compound  system  method  remark  quadrupole coupling C_Q of ¹⁷O [MHz]
amorphous In-Zn oxide (In:Zn = 1:3)  O atom (bonded to 5 Zn; to 4 Zn without the defect; 3.18 Å from the defect) at interstitial H (charge -1; as H on metal; nearest metals Zn at 1.6 Å, In at 1.9 Å, Zn at 2.7 Å, Zn at 3.0 Å and Zn at 3.1 Å)  LAK on r2SCAN geometries  such values missed their lab check; a learned potential made the glass; usually not the lowest form at this charge  -2.39
In-Zn-O in the amorphous phase (In:Zn at. ratio 1:5)  O atom (bonded to 1 In and 3 Zn; to 2 In and 3 Zn without the defect; 3.95 Å from the defect) at interstitial H (charge +1; as a hydroxyl; nearest metals Zn at 2.4 Å, Zn at 2.5 Å, Zn at 2.5 Å, Zn at 2.6 Å and Zn at 2.6 Å)  LAK on r2SCAN geometries  such values missed their lab check; a learned potential made the glass; includes a lasting rearrangement of the glass  2.38